Compound & Symmetry & System & Functional & Remark & Result \\
\hline
aqueous conversion of [Zn(C3H2O4)(OH)(H2O)3]⁻ (distorted trigonal bipyramidal, singlet, ligand bound by 1 carboxyl O) to [Zn(C3H2O4)(OH)(H2O)]⁻ (tetrahedral, singlet, ligand bound by 2 carboxyl O) & - & balanced by liquid water; ligand, in any protonation state: malonate & r2SCAN-D4/SMD//B3LYP-D4 with no outer waters & not checked against measurements & standard Gibbs energy change at 25 °C -21.1 kJ/mol \\
adsorption system SiH3OC(CH3)(CHC(CH3)(O)) on iridium (211) & - & - & RPBE//rev-vdW-DF2 & the same calculation in rev-vdW-DF2 missed its lab check on binding energies; a lower, chelated state may have been missed; some starts fell apart, so it may be short-lived & harmonic free energy of adsorption at 10 Pa (200 °C) 0.44 eV; harmonic free energy of adsorption at 10 Pa (300 °C) 0.75 eV; harmonic free energy of adsorption at 10 Pa (400 °C) 1.05 eV \\
diamond cubic silicon & Fd-3m & interstitial B (B_i), +1 charge state, C_3v configuration & RPBE at r2SCAN's lattice & - & bond length B-Si (the shortest at the defect, 64-site cell, one k-point) 2.044 Å \\
AlFI2* → AlI2* + F* on Al/Rh-terminated RhAl(110) & - & - & r2SCAN+rVV10//rev-vdW-DF2 & this method puts whole depositions too far uphill; a bond is so stretched that an adsorbate may be little more than its pieces; a pose with a barely broken bond is lower & reaction energy (each species adsorbed separately) 1.44 eV \\
vapor-phase HCl addition to MoOCl3 producing Mo(OH)Cl4 & - & - & transition-state theory with Eckart tunneling on CCSD(T)//ωB97X-D3(BJ) & not checked against measurements; may be far slower at low pressure; its basis overbinds saddles with such heavy atoms, so the barrier is probably too low & log10 of the rate constant in cm³ molecule⁻¹ s⁻¹ (100 °C, high-pressure limit) -22.6; log10 of the rate constant in cm³ molecule⁻¹ s⁻¹ (200 °C, high-pressure limit) -20.8; log10 of the rate constant in cm³ molecule⁻¹ s⁻¹ (300 °C, high-pressure limit) -19.6; log10 of the rate constant in cm³ molecule⁻¹ s⁻¹ (400 °C, high-pressure limit) -18.7 \\
amorphous form of InGaZnO4 & - & O atom (bonded to 1 In, 1 Ga and 1 Zn at 1.80 to 2.07 Å), quenched, defect-free, sample ID 8 & DFT-r2SCAN & such values missed their lab check; a learned potential made the glass & quadrupole coupling C_Q of ¹⁷O 5.46 MHz; field-gradient asymmetry η 0.08 \\
O(Hf)3 dangling-bond defect near the a-HfO2/ML-WS2 interface & - & 1.4 Å into the amorphous HfO2 from interface 2, total charge 0, reaction: O-H + H′2 → O-H′ + HH′ & r2SCAN+rVV10 & one path at one site in one model; more than one step, with one saddle converged; not checked against measurements & energy of the transition state relative to the neutral passivated site alone and H2 in the gas 1.33 eV \\
Cu & Fm-3m & F-P pair (F on Cu's site and P on Cu's site), 108-site supercell, 3.05 Å apart, on lattice sites 2.53 Å apart, sharing no host neighbours & DFT-r2SCAN & - & change in the relaxation volume on pairing -0.1 Å³; largest displacement of a host atom 0.09 Å; Bader charge of F -0.75 e; shortest F-Cu distance 2.15 Å; displacement of F off the lattice site 0.48 Å; Bader charge of P -0.56 e \\
WO2Cl adsorbate on the silicon-terminated (112) face of tetragonal-phase WSi2 & - & - & r2SCAN+rVV10//rev-vdW-DF2 & the same calculation in rev-vdW-DF2 missed its lab check on binding energies & harmonic free energy of adsorption at 10 Pa (200 °C) -3.73 eV; harmonic free energy of adsorption at 10 Pa (300 °C) -3.43 eV; harmonic free energy of adsorption at 10 Pa (400 °C) -3.13 eV \\
gas-phase dissociative ionization e⁻ + HMe-amd → CH3NCCH3 + NHMe⁺ (rearranged) + 2 e⁻ & - & parent molecule: N,N'-dimethylacetamidine & CCSD(T)//ωB97X-D3(BJ) & - & thermochemical threshold energy at 0 K 9.84 eV \\
clean W(110) surface & - & reaction HfCl4 → HfCl3* + Cl* at a full inhibitor layer of butylamine (bound by BuNH2 → C4H10N* + ½ H2; 6.1 per nm²), 1.48 nm² slab cell, gas phase at 10 Pa & transition-state theory on rev-vdW-DF2//r2SCAN+rVV10 & not checked against measurements; a higher saddle may lie on the way; from a constrained structure, not a true saddle; the product can fall back, so it assumes a further step that takes 1 s; the top may be a constrained point on the way into the layer; with estimated vibrations & log10 of the net rate per site in s⁻¹, ignoring competing reactions (150 °C) -39.6; log10 of the net rate per site in s⁻¹, ignoring competing reactions (250 °C) -32.5; log10 of the net rate per site in s⁻¹, ignoring competing reactions (350 °C) -29.3 \\
Ar + Cd system (two neutral atoms in free space) & - & lowest electronic state found, classical scattering, repulsive part of the potential, Cd projectile on a stationary Ar target, lab-frame energy & scalar-relativistic r2SCAN & not checked against measurements; the basis may hold a barely bound electron too tightly & nuclear stopping cross section (at 11442 eV) 2910 eV Å² \\
bare Mo(110) & - & ordered monolayer of the phosphonic acid C12H27O3P (R-PO(OH)2 → RPO3H* + ½ H2, R = dodecyl), 4.09 molecules per nm², 2 per cell & BEEF-vdW on rev-vdW-DF2 geometries & not checked against measurements & reaction energy per molecule (from the uncoated surface and the gas, negative if favourable) -3.00 eV; work function of the uncoated surface 4.80 eV \\
aluminum vacancy at the aluminum-terminated (001) face of Al3Ti in the D022 structure & - & bulk-truncated surface, most stable termination & RPBE & the same calculation in r2SCAN missed its lab check on pure metals' adatoms & migration barrier 0.24 eV; activation energy of diffusion, formation plus migration (stoichiometric crystal at 300 °C) 0.88 eV \\
H3PO4-induced Si–O scission of Si(NH2)(OH)2-OSiH3 (SiON cluster model) in water & - & 3 additional explicit water molecules, 1 M etchant, associative mechanism & LC-ωPBE-D3(BJ)/SMD//B3LYP-D4 & this method missed its lab check & Gibbs energy of the reactant complex relative to the separated reactants (25 °C) -4.5 kJ/mol; Gibbs energy of the first intermediate relative to the separated reactants (adduct, 25 °C) -38.4 kJ/mol; Gibbs energy of the second intermediate relative to the separated reactants (adduct, 25 °C) 18.4 kJ/mol; Gibbs energy of the third transition state relative to the separated reactants (Si-O breaks, 25 °C) 30.4 kJ/mol; Gibbs energy of the product complex relative to the separated reactants (25 °C) 12.7 kJ/mol \\
zincblende silicon carbide & - & interstitial W (W_i) & DFT-HSE06 & a lower state may be missing; spin-orbit coupling matters here, and is left out; less sure for a partly filled d or f shell; this method missed its lab check & transition level above valence band (+3/+2) 0.67 eV; transition level below conduction band (+3/+2) 1.56 eV; transition level above valence band (+2/+1) 1.06 eV; transition level below conduction band (+2/+1) 1.17 eV; transition level above valence band (+1/0) 1.83 eV; transition level below conduction band (+1/0) 0.39 eV \\
NH2/NH-terminated amorphous Si3N4 (4.3 NH2/nm², 4.3 NH/nm²) & - & reaction N-H* + HfCp(OMe)3 → N-Hf(OMe)3* + CpH (HfCp(OMe)3 = (cyclopentadienyl)trimethoxohafnium), 1.16 nm² slab cell, gas phase at 10 Pa & transition-state theory on ωB97M-V//r2SCAN+rVV10 & r2SCAN+rVV10 missed its lab check on sticking probabilities; its edge-sharing tetrahedra may be unusually reactive; one patch of a glass that a learned potential made; the slab has a lower form; with estimated vibrations & log10 of the net rate per site in s⁻¹, ignoring competing reactions (150 °C) -6.6; log10 of the net rate per site in s⁻¹, ignoring competing reactions (250 °C) -6.4; log10 of the net rate per site in s⁻¹, ignoring competing reactions (350 °C) -6.2; log10 of the net rate per site in s⁻¹, ignoring competing reactions (450 °C) -6.1 \\
amorphous SiO2 with 4.1 OH/nm² & - & tetrakis(dimethylamido)titanium adsorbed on a full inhibitor layer of acetic acid (bound by AcOH + OH* → C2H3O2* + H2O; 3.4 per nm²), A = 1.45 nm² per cell & HSE06-D3(BJ)//r2SCAN+rVV10 & not checked against measurements; one patch of a glass that a learned potential made; the slab has a lower form & molecular adsorption energy (negative if bound) -0.75 eV \\
one S atom filling a single Co vacancy 3.8 Å beneath the Si-terminated (111) facet of CoSi2 & - & - & BEEF-vdW on rescaled rev-vdW-DF2 geometries & the same calculation in rev-vdW-DF2 missed its lab check on pure metals; the thin clean slab is slightly more stable with its upper planes slid & substitution energy (S taken from gaseous H2S minus H2, Co returned to ferromagnetic solid Co) 2.19 eV \\
aqueous conversion of [MoF6(H2O)] (capped trigonal prismatic, singlet) to [MoF6(H2O)2] (dodecahedral, singlet) & - & liquid water as the balancing species & r2SCAN-D4/SMD//B3LYP-D4 with no outer waters & not checked against measurements & standard Gibbs energy change at 25 °C 14.7 kJ/mol \\
TiAlN2 & I41/amd & substitutional W impurity at the Al site (WAl), alloy with ordered site occupancies & RPBE on r2SCAN geometries & not checked against measurements & solution energy (against bulk W and bulk Al) 1.44 eV \\
Gd,Ga-codoped polar orthorhombic (Pca2_1) ZrO2 with Gd on 6.25% and Ga on 6.25% of the cation sites and compensating vacancies on 3.12% of the O sites & - & 0 GPa, Zr28Gd2Ga2O62 quasirandom supercell, single configuration & DFT-r2SCAN & not checked against measurements; uncertain, as one strain is very soft & Hill bulk modulus 163 GPa; Hill shear modulus 57 GPa \\
gas-phase reaction Mg(EtCp)2 + H2O → Mg(EtCp)(OH) + EtCpH & - & - & ωB97M-V//PBE0-D3(BJ) & not checked against measurements; the saddle lies below the separated products; the barrier from the reactants' complex may be much higher & activation enthalpy at 298 K (one step, from separated reactants) 15.4 kJ/mol; Gibbs energy of activation at 298 K and 1 bar (one step, from separated reactants) 60 kJ/mol; Gibbs energy of activation at 500 K and 1 bar (one step, from separated reactants) 90 kJ/mol; Gibbs energy of activation at 700 K and 1 bar (one step, from separated reactants) 120 kJ/mol \\
Sr3Hf2O7 member of the Ruddlesden-Popper homologous series & - & (001) epilayer, biaxial strain -2%, SG C2/c, ideal R-P axes, a ≤ b & PBEsol on r2SCAN+rVV10 geometries & not checked against measurements & mean Born effective charge of Sr along a 2.37 e; mean Born effective charge of Sr along b 2.37 e; mean Born effective charge of Sr along c 2.75 e; mean Born effective charge of Hf along a 5.68 e; mean Born effective charge of Hf along b 5.68 e; mean Born effective charge of Hf along c 5.15 e \\
vapor-phase SiCl2 insertion into a bond of RhCl3 producing Rh(SiCl3)Cl2 & - & - & PBE0-D3(BJ)//ωB97X-D3(BJ) & the same calculation in ωB97M-V missed its lab check on transition metals' reaction enthalpies; a ground state's spin is unsure & reaction enthalpy at 298 K -325.3 kJ/mol \\
aminated m-HfO2(001) surface with bridging NH2 and bridging OH coverages of 3.8 and 3.8 nm⁻², respectively & - & C atom (in C2H3O2; bonded to 3 H and C) of reacted acetic acid (split into C2H3O2 (on Hf) and H (on N)), adsorbate coverage of 0.95 per nm² & r2SCAN on r2SCAN+rVV10 geometries & the surface is metastable, as it has a lower form; other products may be lower & Bader charge of C (ground state) 0.01 e; Bader charge of C (with the core hole, counting its charge) -1.12 e; adsorbate's gain of Bader electrons with the core hole (which overstates the charge transfer) 0.13 \\
an O dangling bond (backed by one Si) near the interface of SiO2 on Si(001) under 1.5% biaxial compression & - & 5.4 Å into the amorphous SiO2 from interface 1, Fermi level at the VBM of Si, against H2 molecules & DFT-r2SCAN & one site in one model; a nearby site is lower; a lower state of another sort isn't counted; not checked against measurements & formation energy from the H-passivated site (charge -1) 2.56 eV \\
gas-phase reaction Ba(OiPr)2 → Ba(OiPr) + OiPr & - & - & a collision-limit estimate on PBE0-D3(BJ) & not checked against measurements & log10 of an upper bound on the high-pressure rate constant in s⁻¹ (200 °C) -22.9; log10 of an upper bound on the high-pressure rate constant in s⁻¹ (300 °C) -15.6; log10 of an upper bound on the high-pressure rate constant in s⁻¹ (400 °C) -10.5 \\
β-gallium(III) oxide & - & substitutional As impurity at the O site (AsO), charge +2, spin 1/2, on the O site with 3 Ga at a mean 1.91 Å, about C1 symmetry, nucleus: Ga with 3 O at 1.80 to 1.84 Å and 1 As at 2.31 Å, 2.31 Å from the atom with the most spin & r2SCAN on HSE06 geometries & this charge is never the stable one & quadrupole coupling eQVzz/h of ⁶⁹Ga 20.7 MHz; net spin on the atom (in its Voronoi cell) 0.004 electrons \\
Ni5Al3 & Cmmm & Al vacancy (VAl), a < b setting & DFT-r2SCAN & this method missed its lab check on diffusion in compounds; a lower path may exist & migration barrier (along a) 2.49 eV; activation energy of diffusion, formation plus migration (along a, stoichiometric crystal at 300 °C) 4.02 eV \\
amorphous In-Ga-Zn oxide (In:Ga:Zn = 1:1:4) & - & Zn atom (neighbours O at 2.02, 2.02, 2.03, 2.14 and 2.33 Å; nearest metal Zn at 2.83 Å), defect-free, quenched sample 1 & r2SCAN ΔSCF & not checked against measurements; a learned potential made the glass & core-level Zn 2p binding-energy shift (relative to its element's mean in the defect-free film) 0.07 eV \\
clean TiN(100) surface & - & reaction AlMe3 → C3H8Al* + H* (by C-H scission, on the surface's metal atoms; AlMe3 = trimethylaluminium), A = 1.16 nm² per cell & r2SCAN+rVV10 & - & Bader charge of the reacting C atom at the transition state -1.05 e; Bader charge of the reacting H atom at the transition state -0.27 e \\